At the DFT-r2SCAN level, Lu3CuO6 (P-1) shows an elastic modulus c24 of 1.9 GPa, an elastic modulus c25 of -8.6 GPa, an elastic modulus c26 of 8.8 GPa, an elastic modulus c34 of -11.7 GPa, an elastic modulus c35 of -27.5 GPa and an elastic modulus c36 of -2.5 GPa.
At the DFT-r2SCAN level, Pd20Sb7 (R-3) shows an elastic modulus c15 of 4.0 GPa.
At the DFT-r2SCAN level, InHg10Ba3 (Immm) shows an elastic modulus c11 of 53.2 GPa, an elastic modulus c12 of 34.1 GPa, an elastic modulus c13 of 20.4 GPa, an elastic modulus c22 of 51.2 GPa, an elastic modulus c23 of 28.4 GPa and an elastic modulus c33 of 54.0 GPa.
According to DFT-r2SCAN, La2Li2Si3 (Cmcm) has an elastic modulus c44 of 37.4 GPa, an elastic modulus c55 of 65.1 GPa and an elastic modulus c66 of 51.9 GPa.